{"formula": "Cu3Ga", "sg": "P63/mmc, no. 194", "xc": "DFT (r2SCAN)", "resistivity times mean free path along worst axis [×10⁻¹⁶ Ω m²]": 8.98}
{"formula": "SrCuGe2", "sg": "Cmcm", "xc": "DFT (r2SCAN)", "resistivity times mean free path along worst axis [×10⁻¹⁶ Ω m²]": 42.7}
{"formula": "Fe5RhIr6", "sg": "Cmmm, no. 65", "xc": "DFT (r2SCAN)", "resistivity times mean free path along worst axis [×10⁻¹⁶ Ω m²]": 18.6}
{"formula": "YFe2Co", "sg": "R-3m", "xc": "DFT (r2SCAN)", "resistivity times mean free path along worst axis [×10⁻¹⁶ Ω m²]": 24.2, "spin polarisation of current [%]": 42}
{"formula": "Ni5RhPt4", "sg": "P4/mmm, no. 123", "xc": "DFT (r2SCAN)", "resistivity times mean free path along worst axis [×10⁻¹⁶ Ω m²]": 11.3, "spin polarisation of current [%]": 30}
{"formula": "zirconium monotelluride", "sg": "P4/nmm, no. 129", "xc": "r2SCAN+rVV10", "resistivity times mean free path along worst axis [×10⁻¹⁶ Ω m²]": 89.3}
{"formula": "NbRh3Sn2", "sg": "Imma, no. 74", "xc": "DFT (r2SCAN)", "resistivity times mean free path along worst axis [×10⁻¹⁶ Ω m²]": 65.1}
{"formula": "Zr2TiS4", "sg": "C2/m", "xc": "DFT (r2SCAN)", "resistivity times mean free path along worst axis [×10⁻¹⁶ Ω m²]": 52.0}